Computed values

Calculations on H2 adsorbed on a full inhibitor layer of acetic acid (bound by AcOH + OH* → C2H3O2* + H2O; 0.7 per nm²) on methylated amorphous SiO2 (a model of SiOCH), with 2.8 Si-CH3 and 1.4 OH per nm² (1.45 nm² cell) with transition-state theory on r²SCAN+rVV10 (remark: this method missed its lab check on layers' densities and losses; one patch of a glass that a learned potential made; the slab may have a lower form) yield a log10 of the pre-exponential factor for molecular desorption in s⁻¹ at 250 °C of 12.4, a log10 of the rate coefficient for molecular desorption in s⁻¹ at 150 °C of 12.7, a log10 of the rate coefficient for molecular desorption in s⁻¹ at 250 °C of 12.6, a log10 of the rate coefficient for molecular desorption in s⁻¹ at 350 °C of 12.6 and a log10 of the rate coefficient for molecular desorption in s⁻¹ at 450 °C of 12.6.